When an In vacancy near the interface of Al2O3 on In0.5Ga0.5As(110) (7.0 Å into the In0.5Ga0.5As from interface 2, the lower (110) face of In0.5Ga0.5As against Al2O3, at a site bonded to 4 As) is calculated with HSE06 (remark: one site in one model), the net spin moment (charge state -3) is 0.00 μB and the shortest distance across the vacancy, As-As (charge state -3) is 3.47 Å.
When monoclinic P21/c Hf0.5Zr0.5O2 co-doped with Al (9.38%) and V (9.38%) on the cation sublattice (fully relaxed, single Hf13Zr13Al3V3O64 SQS) is calculated with LDA (remark: not checked against measurements), the energy relative to the polar Pca21 phase is -44.3 meV per formula unit.
When the SiON wet-etch step in which H3PO4 and H3O⁺ jointly cleave the Si-O bond of the model cluster Si(NH2)(OH)2-OSiH3 in water (3 more waters included explicitly, 1 mol dm⁻³ etchant with its components already associated, proceeds associatively) is calculated with ωB97M-V/C-PCM//B3LYP-D4 (remark: this method missed its lab check), the Gibbs energy of the third intermediate relative to the separated reactants (adduct, 25 °C) is -3.7 kJ/mol, the Gibbs energy of the fourth transition state relative to the separated reactants (Si-O breaks and H transfer, 25 °C) is 24.9 kJ/mol, the Gibbs energy of the fourth intermediate relative to the separated reactants (adduct, 25 °C) is -29.9 kJ/mol, the Gibbs energy of the fifth transition state relative to the separated reactants (H transfer, 25 °C) is 7.5 kJ/mol, the Gibbs energy of the fifth intermediate relative to the separated reactants (adduct, 25 °C) is 2.8 kJ/mol and the Gibbs energy of the sixth transition state relative to the separated reactants (Si-O breaks, 25 °C) is 6.0 kJ/mol.
We ran r2SCAN on the Si(Al) defect in α-alumina (space group #167) (total magnetization (μB): 1 for q = 0, 0 for q = -1, metastable minimum for q = 0) (remark: it has rearranged away from the named sites; one charge is never the lowest (negative U); this method missed its lab check) and found that its transition level above valence band (0/-1) is 5.04 eV and its transition level below conduction band (0/-1) is 2.11 eV.
When a cluster of 5 bismuth atoms on hydroxylated monoclinic HfO2(-111) with 2.3 terminal OH per nm² and 2.3 bridging OH per nm² (no chemical reaction with the support) is calculated with PBEsol (remark: the same calculation in r2SCAN+rVV10 missed its lab check; the flat form isn't level), the energy of the heaped or upright form less the flat-lying form is -1.54 eV.
We ran rev-vdW-DF2 on the band of the rock of CH3 bonded to N (the highest in wavenumber of 3 such; 3 modes per cell) at the reacting site after the step O-H* + Mo(NMe2)4 → O-Mo(NMe2)3* + HNMe2 on SiO2(101) (α-cristobalite, 4.9 single silanols/nm²) (computational cell 1.6 nm² in area) (remark: not checked against measurements; the product may have lower forms) and found that its infrared intensity (per cell, field normal to the surface) is 2.6 km/mol.
When a nearest-neighbor Ga(Al)–H(i) pair in aluminum nitride (charge 0, spin 1/2, about Cs symmetry, nucleus: H with 3 Al at 1.97 Å and 3 N at 2.11 to 2.12 Å, part of the defect and with the most spin) is calculated with PBEsol on HSE06 geometries (remark: this charge is never the stable one), the isotropic ¹H hyperfine coupling a is 1007 MHz, the axial ¹H hyperfine coupling b (A∥ = a + 2b) is -0.26 MHz and the net spin on the atom (in its Voronoi cell) is 0.489 electrons.
When intact adsorbed HfCp(NMe2)3 on hydroxylated anatase TiO2(001) at a terminal OH coverage of 4.7 nm⁻² (areal coverage of 0.78 per square nanometer) is calculated with r2SCAN on r2SCAN+rVV10 geometries (remark: the real surface's full reconstruction is left out; at best metastable, as a reacted form is lower), the shift of the vacuum level by the adsorbate (relative to the adsorbate-free surface) is -1.11 eV.
When Hf_In point defect close to the interface of amorphous HfO2 on amorphous In3GaZn2O8 (6.6 Å into the amorphous In3GaZn2O8 from interface 1, at a site bonded to 6 O, Fermi level at the VBM of amorphous In3GaZn2O8, against hcp Hf and tetragonal In) is calculated with HISS (remark: one site in one model; a hybrid's energy for a metal is a doubtful reference; not checked against measurements), the formation energy (charge +1) is -9.00 eV.
We ran r2SCAN on Au migration by the interstitial mechanism in TiTaN2 (space group I41/amd) (an ordered alloy) (remark: not checked against measurements) and found that its migration barrier (along [100]) is 2.08 eV, its migration barrier (in all three dimensions) is 2.20 eV, its solution energy at the highest saddle (against bulk Au) is 12.39 eV, its energy of the true interstitial above the lowest form, where it takes a host atom's site is 1.30 eV and its migration barrier as a true interstitial, never resting on a host atom's site is 0.78 eV.
When a kink in the [-111]-oriented step on the (211) surface of tungsten (space group #229) (unreconstructed, from vicinal (15 7 10), kink spacing 8.2 Å, terrace width 11.7 Å, averaged over W atoms with coordination number 8 (cutoff 3.28 Å)) is calculated with PBEsol, the outward displacement from the bulk site (normal to the vicinal surface) is -0.18 Å, the mean change in its bond lengths from the bulk is -2.7 % and the centre of its occupied d states (relative to the Fermi level) is -2.23 eV.
When NH2NH adsorbed on Ru(10-15) precovered with 1.8 PhEt per nm² (1.69 nm² cell, PhEt: ethylbenzene) is calculated with rev-vdW-DF2 (remark: this method missed its lab check on clean surfaces; the clean surface was searched harder than the layer; the clean surface's cell may differ in width), the change in adsorption energy from the clean surface (positive if weaker) is 0.36 eV.
When vacancy-mediated migration of Ag in niobium disilicide (space group #180) (Si sublattice, paired with V_Si, rich limits at the elemental references or the onset of spontaneous vacancy formation, other compounds not considered) is calculated with PBEsol on r2SCAN geometries (remark: the same calculation in r2SCAN missed its lab check; diffusion in real samples may be far faster), the activation energy of diffusion with equilibrium vacancies (Nb-rich) is 2.52 eV and the activation energy of diffusion with equilibrium vacancies (Si-rich) is 3.51 eV.
When the etch step (*N)2SiF2 + HF(g) + H2O(g) → (*N)SiF3 + *NH + H2O(g) (HF breaking the Si-N back bond, with H2O as the proton's relay; once the site has reacted with 1 HF) on β-phase Si3N4 (10-10) surface functionalized with NH2 at 4.5 groups/nm² and NH at 4.5 groups/nm² (simulation box with 1.32 nm² in-plane area) is calculated with HSE06-D3(BJ)//r2SCAN+rVV10 with a ωB97M-V cluster correction (remark: r2SCAN+rVV10 missed its lab check on barriers; a lower path may exist), the activation barrier (from the adsorbed state) is 2.18 eV, the transition-state energy (relative to the separated reactants) is 0.84 eV and the reverse barrier (from the adsorbed products) is 2.47 eV.
We ran PBEsol on the band of the scissor of SiH2 bonded to two O (mixed with the Si-O stretch of O bonded to Ga and Si; one mode per cell) at the reacting site after the step O-SiH3* + H2O → O-SiH2(OH)* + H2 (earlier: SiH3(NiPr2) binds at O-H and loses NiPr2 as HNiPr2) on amorphous InGaZnO4 surface model (OH coverage = 6.9 nm⁻²) (computational cell 1.2 nm² in area) (remark: not checked against measurements; one small patch, and a learned potential made the glass; the product may have lower forms) and found that its infrared intensity (per cell, field normal to the surface) is 6.2 km/mol.
When the reaction Mo(CH2CHCH2)Cp(CO)2* → Mo(cyclo[CCHCHCHCH])(CH2CHCH2)(CO)2* + H* on Mo(110) precovered with 11.4 O per nm² (slab area 1.75 × 10⁻¹⁴ cm² per cell) is calculated with r2SCAN+rVV10//rev-vdW-DF2 (remark: the same calculation in rev-vdW-DF2 missed its lab check on clean surfaces' barriers; the layer has a lower arrangement that the search missed; the layer rearranges into a higher form than its reference, and a lower one may exist; it binds differently on the clean surface), the energy of the transition state less that on the clean surface, both relative to the gas is 4.56 eV.
We ran r2SCAN on Ar hopping between interstitial positions in rhodium aluminide (space group #221) (at the highest-energy saddle point for 3D diffusion, Ar coordinated by 4 Al and 2 Rh) and found that its vibrational energy ħω of Ar in the fixed host (lower of two modes across the path) is 38 meV and its vibrational energy ħω of Ar in the fixed host (higher of two modes across the path) is 54 meV.
We ran r2SCAN on an O atom (neighbours Ga at 1.78 Å (which has 4 O), Ga at 1.82 Å (4 O); 2.51 Å from the defect) at an O vacancy with two H 3.8 and 4.0 Å away (charge +1; as unbonded H and H on metal; the missing O was bonded to 3 Ga; the metals nearest to the vacant site are Ga at 1.7 Å, Ga at 2.1 Å, Ga at 2.5 Å, Ga at 3.0 Å and Ga at 3.4 Å) in amorphous Ga-Zn oxide (Ga:Zn = 5:1) (remark: a learned potential made the glass; this form is never the stable one in HSE06) and found that its isotropic ¹⁷O hyperfine coupling is -10.5 MHz, its principal ¹⁷O hyperfine value (smallest in size) is 2.7 MHz, its principal ¹⁷O hyperfine value (middle in size) is 3.3 MHz and its principal ¹⁷O hyperfine value (largest in size) is -37.6 MHz.
We ran r2SCAN on aluminum arsenide (space group #216) ((110) biaxial tension, equal in-plane strains, zero out-of-plane normal stress) and found that its volume change (at 0.8% biaxial strain) is 1.2 %, its volume change (at 2% biaxial strain) is 3.0 %, its volume change (at 4% biaxial strain) is 6.1 %, its volume change (at 6% biaxial strain) is 9.5 %, its volume change (at 8% biaxial strain) is 13.1 % and its volume change (at 10% biaxial strain) is 16.8 %.
We ran LAK on r2SCAN geometries on GaN (P63mc) with Bi on 1.39% of the N sites (6.1×10²⁰ cm⁻³) (periodic array of neutral dopants, at the undoped r2SCAN lattice, no spin-orbit coupling) (remark: not checked against measurements) and found that its shift of the valence band edge on doping (aligned at the host's cores) is -0.090 eV, its spectral weight kept by the valence band edge is 87 %, its share of the valence band edge on Bi is 0.8 %, its shift of the conduction band edge on doping (aligned at the host's cores) is 0.009 eV, its spectral weight kept by the conduction band edge is 96 % and its share of the conduction band edge on Bi is 0.5 %.
We ran r2SCAN+rVV10 on lone scandium adatom on suspended monolayer 1H-WSe2 with one W vacancy and its entire first Se coordination shell of six atoms also vacant (remark: this method missed its lab check; the empty opening is metastable) and found that its binding energy (at its deepest site, against the free atom, positive if bound) is 7.10 eV, its energy relative to the free atom (at the transition state for passing through) is -6.90 eV, its energy relative to bulk Sc (at its deepest site) is -2.90 eV, its energy relative to bulk Sc (at the transition state for passing through) is -2.70 eV, its energy relative to an adatom on the pristine sheet (at its deepest site) is -5.52 eV and its energy relative to an adatom on the pristine sheet (at the transition state for passing through) is -5.32 eV.
We ran DD-RSH-CAM on the Co(i) defect in Al2SbAs (space group #115) (ordered phase of the alloy) (remark: a lower state may be missing; a charge may not be stable; this method missed its lab check on levels) and found that its zero phonon line (electron capture at charge +2) is 1.15 eV, its relaxation energy (electron capture at charge +2) is 0.15 eV, its mean phonon energy (electron capture at charge +2) is 36 meV, its lower bound on the Huang Rhys factor (electron capture at charge +2) is 4.2, its classical barrier to nonradiative capture (electron capture at charge +2) is 1.60 eV and its emission peak if radiative (electron capture at charge +2) is 0.99 eV.
When a Zn atom (bonded to 4 O; 2.78 Å from the defect) at an O vacancy with one H 2.2 Å away (charge -1; as H on metal; the missing O was bonded to 2 Ga and 1 Zn; the metals nearest to the vacant site are Ga at 1.6 Å, Zn at 1.7 Å, Ga at 2.7 Å, Zn at 3.1 Å and Zn at 3.2 Å) in non-crystalline In–Ga–Zn oxide with [In]:[Ga]:[Zn] = 1:1:2 is calculated with HSE06 on r2SCAN geometries (remark: such values missed their lab check; a learned potential made the glass; metals trap two of the electrons, and in HSE06 such forms are almost never as stable as charge +1; includes a lasting rearrangement of the glass), the quadrupole coupling C_Q of ⁶⁷Zn is 11.0 MHz.
We ran LAK on r2SCAN geometries on ZnSe (F-43m) with a substitutional aluminum concentration of 1.4×10²¹ cm⁻³ (6.25% of the zinc sublattice) (non-SOC calculation, ordered array of neutral impurities, host at its undoped r2SCAN lattice constants) (remark: the same calculation in HSE06 missed its lab check) and found that its rise of the absorption edge (undoped host with as many electrons in rigid bands) is 1.385 eV, its optical effective mass (undoped host with as many electrons in rigid bands) is 0.412 m_e and its unscreened plasma energy (undoped host with as many electrons in rigid bands) is 2.14 eV.
When C on O's site next to Sn on In's site in bixbyite In2O3 (space group Ia-3) (in its lowest form at each charge) is calculated with DD-r2SCAN (remark: not checked against measurements), the relaxation volume (charge 0) is 3.3 Å³.
We ran rev-vdW-DF2 on the dissociation of adsorbed H2O into adsorbed OH and H on CH2CHCH2-precovered Ir(111) (2.9 CH2CHCH2 per nm²) (slab area 1.03 × 10⁻¹⁴ cm² per cell) (remark: not checked against measurements) and found that its reaction energy (each species adsorbed separately) is -0.05 eV.
We ran G0W0@ωB97X-D3(BJ)//ωB97X-D3(BJ) on gaseous Nb(NMe2)3 (name: tris(dimethylamido)niobium) (remark: not checked against measurements) and found that its binding energy of occupied level 19 (counted from the highest, with levels of like energy grouped) is 38.2 eV.
We ran r2SCAN+rVV10 on the etch step *Y + *OH + HF(g) → *Y-F + H2O(g) (HF turning OH into H2O; once the site has reacted with 1 HF) on bare bixbyite Y2O3(111) (1.94 nm² cell) (remark: so low a frequency is only rough) and found that its lower bound on the transition state's imaginary frequency is 96 cm-1.
We ran ωB97M-V/SMD//B3LYP-D4 on the first transition state in the aqueous cleavage of the Si-O bond of Si(OSi(OH)3)F2-OSi(OH)3 (a cluster model of SiO2) by acid hydrolysis with H3O⁺ (3 further explicit waters, etchant at 1 mol/L, associative path; at this point: Si-O forms) and found that its Si-O Wiberg bond order (bond to the leaving group) is 0.72, its intrinsic atomic orbital charge on the central Si is 2.04 e, its intrinsic atomic orbital charge on the leaving O is -1.01 e and its Si-O Wiberg bond order (forming bond) is 0.21.
When the reaction Si-O + H2 → Si-H + H-O of one molecule with one Si-O bond in La2Si2O7 with an amorphous structure (single site picked for low TS energy, d(Si–O) = 1.59 Å, attacked Si coordination 4 O, leaving O coordination 1 Si + 2 La, angles to the bond at that O = 94°, 114°) is calculated with PBE0-D3(BJ) on r2SCAN+rVV10 geometries (remark: a learned potential made the glass), the theoretical gap of the cell at Γ (before the molecule comes) is 6.59 eV and the theoretical gap of the cell at Γ (with the molecule beside it, before it reacts) is 6.63 eV.
We ran optB88-vdW//rev-vdW-DF2 on the reaction Rh(EtCp)(cod)* → Rh(cyclo[CH2CH2CHCHCH2CHCHCH])(EtCp)* + H* on Rh(211) precovered with 7.9 O per nm² (1.78 nm² cell, cod: 1,5-cyclooctadiene) (remark: the same calculation in rev-vdW-DF2 missed its lab check on clean surfaces' barriers; the layer rearranges into a higher form than its reference, and a lower one may exist) and found that its activation barrier from the adsorbed reactant is 1.31 eV and its energy of the transition state relative to the gas-phase reactant is -0.52 eV.
We ran HSE06 on r2SCAN geometries on a Zn atom (bonded to 4 O; 2.95 Å from the defect) at interstitial H (charge -1; as H on metal; nearest metals Zn at 1.6 Å, Zn at 1.7 Å, Zn at 2.5 Å, Zn at 3.0 Å and Ga at 3.0 Å) in amorphous Ga-Zn oxide (Ga:Zn = 1:5) (remark: such values missed their lab check; a learned potential made the glass; usually not the lowest form at this charge; includes a lasting rearrangement of the glass) and found that its quadrupole coupling C_Q of ⁶⁷Zn is -31.3 MHz.